Simulation summary

We ran HSEsol on a slab model of the (10-10) surface of Ti2Rh3Cu (approx. thickness: 7 Å, orientation: {211} (parent cubic basis), substitution: Au for outermost Cu) and found that its vacuum work function is 4.3 eV.

We ran DFT (PBEsol) on the Ga4P3Sb (100) surface (space group I-42m) (slab thickness = 5.6 Å) (remark: doubtful: the cells may differ in a second way, such as a distortion that only some of them made, so their differences needn't come from the stated change) and found that its vacuum work function is 4.9 eV.

When a (110) film of ScPtSn (about 9 Å thick, with Pd for the outermost Pt) is calculated with DFT (r2SCAN), the vacuum work function is 3.8 eV.

Measurements on Ni2Si (Pnma) find a work function of 4.94 eV. We ran MGGAC on the (010) surface of Ni2Si (space group Pmmn) (5.6 Å film) and found that its vacuum work function is 5.1 eV.

We ran vdW-DF3-opt2 on a 2D sheet of Pt3TaTeSe7 (space group Pm) (number of layers: 1) (remark: doubtful) and found that its vacuum work function is 4.9 eV.

We ran DFT (r2SCAN) on a slab model of the (100) surface of BaIn3Bi (thickness ≈ 7 Å, Al substituted for the outermost In) and found that its vacuum work function is 3.5 eV.

When the Mg2Ga (0001) surface (space group P63/mmc) (slab thickness = 7.2 Å) is calculated with DFT (r2SCAN), the vacuum work function is 4.0 eV.

When a slab model of the (101) surface of TaAu (approx. thickness: 12 Å, orientation: {111} (parent cubic basis), substitution: Nb for outermost Ta) is calculated with DFT (LDA), the vacuum work function is 4.9 eV.

When the Zr4Ru (100) surface (space group I4/m) (slab thickness = 11.7 Å) is calculated with optB88-vdW, the vacuum work function is 3.9 eV.

When a (100) film of Ir2CoNi (about 7 Å thick, with Fe for the outermost Co) is calculated with HSE12 (remark: doubtful), the vacuum work function is 4.6 eV.

We ran BEEF-vdW on the La2Pt6Zn (0001) surface (space group P-3m1) (slab thickness = 6.1 Å) (remark: doubtful) and found that its vacuum work function is 4.8 eV.

We ran DFT (PBEsol) on the V4Pt (10-11) surface (space group R-3m) (slab thickness = 10.5 Å) and found that its vacuum work function is 3.7 eV.